Calculated properties

η-Nb3Ni2Si (cell and coordinates from the r²SCAN meta-GGA) was studied in r2SCAN + Boltzmann transport with a constant relaxation time (remark: this method missed its lab check on Hall coefficients for a constant mean free path; may not be converged), where its normal Hall coefficient at 295 K (low field, negative for n-type conduction) equals -0.832 ×10⁻¹⁰ m³/C.
Within PBEsol + Boltzmann transport with a constant mean free path, PdYZn (P-62m) (cell and coordinates from the r²SCAN meta-GGA) (remark: the same calculation in r2SCAN missed its lab check; a component's sign depends on the scattering that is assumed; so anisotropic that a polycrystal's value can lie far from the mean) is found to have an ordinary RH at 295 K (H ∥ a, low-field limit, negative if electron-like) of -2.19 ×10⁻¹⁰ m³/C, a low-field ordinary RH (295 K, H ∥ c) of 1.04 ×10⁻¹⁰ m³/C and a low-field ordinary Hall constant at 295 K, averaged over field directions (positive if hole-like) of -1.12 ×10⁻¹⁰ m³/C.
hexagonal niobium disilicide (cell and coordinates from the r²SCAN meta-GGA) was studied in PBEsol + Boltzmann transport with a constant mean free path (remark: the same calculation in r2SCAN missed its lab check; the mean Hall coefficient's sign depends on the scattering that is assumed), where its ordinary RH at 295 K (H ∥ a, low-field limit, negative if electron-like) equals 1.28 ×10⁻¹⁰ m³/C, its low-field ordinary RH (295 K, H ∥ c) equals 3.52 ×10⁻¹⁰ m³/C and its low-field ordinary Hall constant at 295 K, averaged over field directions (positive if hole-like) equals 2.03 ×10⁻¹⁰ m³/C.
TlTe (I4/mcm) (r2SCAN structure) was studied in r2SCAN+SOC + Boltzmann transport with a constant mean free path (remark: the same calculation in r2SCAN missed its lab check; without dispersion, so weakly bound layers or chains may lie too far apart; a component's sign depends on the scattering that is assumed; so anisotropic that a polycrystal's value can lie far from the mean), where its ordinary RH at 295 K (H ∥ a, low-field limit, negative if electron-like) equals 5.49 ×10⁻¹⁰ m³/C, its low-field ordinary RH (295 K, H ∥ c) equals 47.9 ×10⁻¹⁰ m³/C and its low-field ordinary Hall constant at 295 K, averaged over field directions (positive if hole-like) equals 19.6 ×10⁻¹⁰ m³/C.
Within r2SCAN + Boltzmann transport with a constant relaxation time, Cu3Au-type Ir3V (cell and coordinates from the r²SCAN meta-GGA) (remark: this method missed its lab check on Hall coefficients for a constant mean free path) is found to have a normal Hall coefficient at 295 K (low field, negative for n-type conduction) of 3.20 ×10⁻¹⁰ m³/C.
NiAs-type palladium antimonide (cell and coordinates from the r²SCAN meta-GGA) was studied in LAK + Boltzmann transport with a constant mean free path (remark: the same calculation in r2SCAN missed its lab check), where its ordinary RH at 295 K (H ∥ a, low-field limit, negative if electron-like) equals -0.197 ×10⁻¹⁰ m³/C, its low-field ordinary RH (295 K, H ∥ c) equals -2.11 ×10⁻¹⁰ m³/C and its low-field ordinary Hall constant at 295 K, averaged over field directions (positive if hole-like) equals -0.836 ×10⁻¹⁰ m³/C.
hexagonal Laves phase Ru2Sc (cell and coordinates from the r²SCAN meta-GGA) was studied in PBEsol + Boltzmann transport with a constant mean free path (remark: the same calculation in r2SCAN missed its lab check; a component's sign depends on the scattering that is assumed; so anisotropic that a polycrystal's value can lie far from the mean), where its ordinary RH at 295 K (H ∥ a, low-field limit, negative if electron-like) equals 2.01 ×10⁻¹⁰ m³/C, its low-field ordinary RH (295 K, H ∥ c) equals -1.27 ×10⁻¹⁰ m³/C and its low-field ordinary Hall constant at 295 K, averaged over field directions (positive if hole-like) equals 0.915 ×10⁻¹⁰ m³/C.
BiO4Re (Cmcm) (after r2SCAN structural relaxation, unit cell with a < c < b) was studied in PBEsol + Boltzmann transport with a constant mean free path (remark: the same calculation in r2SCAN missed its lab check; the mean Hall coefficient's sign depends on the scattering that is assumed; so anisotropic that a polycrystal's value can lie far from the mean; numerically unsure, as it hardly conducts in one direction), where its ordinary RH at 295 K (H ∥ a, low-field limit, negative if electron-like) equals -5.43 ×10⁻¹⁰ m³/C, its ordinary low-field Hall coefficient RH for B ∥ b at 295 K (negative for electrons) equals -0.202 ×10⁻¹⁰ m³/C, its low-field ordinary RH (295 K, H ∥ c) equals -3.42 ×10⁻¹⁰ m³/C and its low-field ordinary Hall constant at 295 K, averaged over field directions (positive if hole-like) equals -3.02 ×10⁻¹⁰ m³/C.